crystal; symmetry; system; method; density of states within about 0.4 eV of the Fermi energy [states/eV per atom]
tetragonal Hf3Te2; I4/mmm, #139; substitutional B impurity at the Te site, doped with 10% boron; r2SCAN+rVV10; 0.513